Computed values

1. hexagonal La3AgSnSe7 [P63], (10-10) facet: r²SCAN (remark: on (10−10), next to La and Se) barrier to splitting adsorbed H2 in r2SCAN 1.19 eV, barrier to splitting gaseous H2 in r2SCAN 1.038 eV, energy of H2's fragments side by side in r2SCAN 0.96 eV, transition-state energy for splitting H2 in r2SCAN 1.04 eV
2. tetragonal NbCuSi2 [P4/nmm], (112) facet, sites: 1: RPA, on RPBE's structures adsorption energy of CO in the RPA -1.17 eV
3. monoclinic ErBiCl6 [C2]: r²SCAN+rVV10 shear modulus 6 GPa, Young's modulus 16 GPa
4. cubic ordered CdTe0.75S0.25 [P-43m]: HSE06 theoretical band gap 1.45 eV